Simulation summary

Compound	Symmetry	Case	Functional	Result
rhombohedral In₄GaP₂Sb₃	R3m	+2% biaxial strain in the (0001) plane	PBEsol	E(ε) − E(0) 7.540 meV per atom; mean in-plane stress σ∥ (positive = tensile) 1.983 GPa
tetragonal LuCoPO	P4/nmm	-0.75% biaxial strain in the (001) plane	rMS-RPBEl	electronic density of states near the Fermi level (within about 0.2 eV) 0.232 states/eV per atom; spin polarization near EF 37.90 %; highest spin magnetic moment among all atomic sites 0.481 Bohr magnetons
LaInSe2	R3m	on the lattice of YInSe2	HSE06	theoretical lowest direct band-gap energy E_dir 1.713 eV
WNi3Pt	Cm	-	PBEsol	enthalpy of formation -0.20 eV atom⁻¹
BaAuGaGe2	I-4m2	-	AM05	electronic density of states near the Fermi level (within about 0.2 eV) 0.279 states/eV per atom
cubic Co₃PtN	Pm3̄m	-1% biaxial strain in the (001) plane	r²SCAN+rVV10	magnetic moment per atom 1.11 μB per atom
rhombohedral Cd₃Be₂S₄Se	R3m	-	HSE06	theoretical lowest direct band-gap energy E_dir 1.740 eV
monoclinic AlGa₃Se₄Te₂	Cm	-	r²SCAN	effective mass of electrons 0.20 mₑ